[ωB97X-D3(BJ)] gaseous AsCl2(SMe)⁻, doublet, anion of: dichloro(methanethiolato)arsine: shortest As-Cl distance (center to ligand) = 2.434 Å, longest As-Cl distance (center to ligand) = 2.498 Å, As-S distance = 2.232 Å, Cl-As-Cl angle = 180 degrees, smallest Cl-As-S angle = 83 degrees, largest Cl-As-S angle = 96 degrees